First-principles data

At the GGA-PBEsol level, a neutral Sn-on-Pb antisite (site 1 of 2) in Pb3CdSn2S6 (P-1) (36-atom cell, from the pure elements) shows a formation energy E_f of 0.23 eV. At the GGA-PBEsol level, the (100) surface of YAgS2 (C2/m) (13.0 Å film) shows an ionization potential (IP) of 5.07 eV. At the HSE level, BaSrCaTcO6 (I-4) shows a computed bandgap energy of 0.00 eV. According to r²SCAN, Li substituting for Cu (site 9 of 10) in AgCu19 (P-1) (1 in 38) has a unit-cell parameter a of 4.413 Å, a cell length b of 5.713 Å, a c-axis lattice parameter of 9.890 Å, a mean distance between the dopant and its 12 nearest neighbours of 2.545 Å and a volume change per atom of 0.116 %.